Calculated properties

1. Au2AgBi [P-6m2]: PBEsol (remark: doubtful) average band velocity magnitude at E_F 8.590 10⁵ m/s
2. Ba₂InO₆Os [Fm3̄m, no. 225]: r2SCAN (remark: not the ground state) VRH Poisson's ratio 0.272, polycrystalline longitudinal sound velocity 5.868 km/s, polycrystalline shear wave velocity 3.283 km/s, θ_D from elastic constants 451.8 K
3. Y3Si6N11 [P4bm], +3% biaxial strain in the (001) plane: r2SCAN average electron effective mass 1.27 m0
4. ordered MnS₀.₅Se₀.₅ [R3̄m, no. 166], +1.5% biaxial strain parallel to (0001): PBE volume 18.5 Å³ per atom
5. Ca2NBr [R-3m], +1.5% biaxial strain in the (0001) plane: LDA volume 19.7 Å³ per atom
6. GePbSn₂ [P3m1, no. 156]: PBEsol average DOS within approximately ±0.2 eV of the Fermi level 0.205 states/eV per atom, average band velocity magnitude at E_F 4.133 10⁵ m/s
7. Bi₂FeO₆Ru [C2/m, no. 12]: PBEsol (remark: doubtful) largest atomic spin magnetic moment 3.044 μ_B
8. BST50 [R3m, no. 160], +2% biaxial strain parallel to (0001), zero out-of-plane strain: rigid-ion Morse (force field) (remark: doubtful) elastic strain energy 12.28 meV per atom, mean in-plane stress (negative in compression) 7.506 GPa